DFT results

According to DFT (r2SCAN), Mg3CdS3Se (R3m) has a lowest Γ-point phonon frequency excluding acoustic modes (imaginary reported as negative) of 40.01 cm^-1.
According to DFT-PBEsol, GaInTe (P3m1) (+1% uniaxial strain along [0001]) has a lowest Γ-point phonon frequency excluding acoustic modes (imaginary reported as negative) of 73.79 cm^-1.
According to DFT-PBEsol, A15 Cr3Si (-2% biaxial strain in the (111) plane) has a lowest Γ-point phonon frequency excluding acoustic modes (imaginary reported as negative) of 221.2 cm^-1.
At the PET-OMat-S (machine-learned potential) level, GaAlIn4N6 (Pm) (+2% uniaxial strain along [100], other dimensions held) shows a lowest Γ-point phonon frequency excluding acoustic modes (imaginary reported as negative) of 81.55 cm^-1.
At the hybrid DFT (HSE06) level, TiBaAs2 (P63/mmc) (+3.6% biaxial strain in the (0001) plane, other dimensions held) shows a lowest Γ-point phonon frequency excluding acoustic modes (imaginary reported as negative) of 58.94 cm^-1.
According to DFT (r2SCAN), Ge5Si3 (R3m) (-1.2% uniaxial strain along [11-20]) has a lowest Γ-point phonon frequency excluding acoustic modes (imaginary reported as negative) of 62.24 cm^-1.
According to DFT (r2SCAN), Ag2CaBaP2 (P-3m1) has a lowest Γ-point phonon frequency excluding acoustic modes (imaginary reported as negative) of 76.91 cm^-1, a lattice thermal conductivity at 300 K, averaged over x, y and z of 2.743 W/m·K, a 300 K lattice thermal conductivity (LTC) transverse to the c axis of 3.144 W/m·K, a c-axis phonon thermal conductivity κph at T = 300 K of 1.941 W/m·K and a κl,avg (300 K, no isotope scattering) of 2.760 W/m·K.
At the hybrid DFT (HSE06) level, alpha-SnS (Pnma) shows a lowest Γ-point phonon frequency excluding acoustic modes (imaginary reported as negative) of 38.27 cm^-1.
According to MACE-MPA-0 (machine-learned potential), Al2Pt2LaMg (P-3m1) has a lowest Γ-point phonon frequency excluding acoustic modes (imaginary reported as negative) of 58.81 cm^-1.
According to hybrid DFT (HSE06), FrPtF6 (R-3m) (+2% biaxial strain in the (0001) plane) (remark: doubtful: the cell isn't fully relaxed) has a lowest Γ-point phonon frequency excluding acoustic modes (imaginary reported as negative) of 34.56 cm^-1.
According to PET-OMAD-S (machine-learned potential), Ru3Si2 (P-3m1) has a lowest Γ-point phonon frequency excluding acoustic modes (imaginary reported as negative) of 116.5 cm^-1.
According to PET-OMat-S (machine-learned potential), HfNa2Br2I4 (C2/m) has a lowest Γ-point phonon frequency excluding acoustic modes (imaginary reported as negative) of 22.20 cm^-1.
According to PBEsol+D3(BJ), AgHS (Aem2) (remark: doubtful: it relaxed to a cell whose proportions differ from the given one's by over 8%) has a lowest Γ-point phonon frequency excluding acoustic modes (imaginary reported as negative) of 46.41 cm^-1.
According to PET-MAD-S 1.6 (machine-learned potential), Cd5ZnS2Te4 (P3m1) has a lowest Γ-point phonon frequency excluding acoustic modes (imaginary reported as negative) of 20.53 cm^-1, a lattice thermal conductivity at 300 K, averaged over x, y and z of 2.848 W/m·K, a 300 K lattice thermal conductivity (LTC) transverse to the c axis of 3.008 W/m·K, a c-axis phonon thermal conductivity κph at T = 300 K of 2.527 W/m·K and a κl,avg (300 K, no isotope scattering) of 2.892 W/m·K.
At the MACE-MPA-0 (machine-learned potential) level, Ga5N3As2 (R3m) (at 7.5 GPa) (remark: doubtful: it relaxed to a cell whose proportions differ from the given one's by over 8%) shows a lowest Γ-point phonon frequency excluding acoustic modes (imaginary reported as negative) of 14.05 cm^-1.
According to DFT-PBEsol, GeSi10C (P3m1) (-2% biaxial strain in the (0001) plane) has a lowest Γ-point phonon frequency excluding acoustic modes (imaginary reported as negative) of 63.02 cm^-1.
According to hybrid DFT (HSE06), MgBe3SeTe3 (R3m) (-2.4% uniaxial strain along [0001], other dimensions held) has a lowest Γ-point phonon frequency excluding acoustic modes (imaginary reported as negative) of 36.49 cm^-1.
At the GFN1-xTB (tight binding) level, ZrMoS4 (R3m) (remark: doubtful: it relaxed to a cell whose proportions differ from the given one's by over 8%) shows a lowest Γ-point phonon frequency excluding acoustic modes (imaginary reported as negative) of 24.31 cm^-1.
According to r²SCAN+rVV10, WSnS2Se2 (R3m) has a lowest Γ-point phonon frequency excluding acoustic modes (imaginary reported as negative) of -39.05 cm^-1.
At the SOGGA level, B20 RuGe (P213) (-1% uniaxial strain along [001]) shows a lowest Γ-point phonon frequency excluding acoustic modes (imaginary reported as negative) of 119.9 cm^-1.
At the rVV10 level, HgAt2 (P42/nmc) shows a lowest Γ-point phonon frequency excluding acoustic modes (imaginary reported as negative) of 10.92 cm^-1.
At the DFT (r2SCAN) level, In3AlP3N (Pmm2) shows a lowest Γ-point phonon frequency excluding acoustic modes (imaginary reported as negative) of 60.11 cm^-1.
According to DFT-PBEsol, IrNbTaTi (F-43m) (-1.5% biaxial strain in the (001) plane, other dimensions held) has a lowest Γ-point phonon frequency excluding acoustic modes (imaginary reported as negative) of 166.1 cm^-1.
At the PET-OMat-S (machine-learned potential) level, Cs2Al2As2S (C2/m) shows a lowest Γ-point phonon frequency excluding acoustic modes (imaginary reported as negative) of 40.59 cm^-1.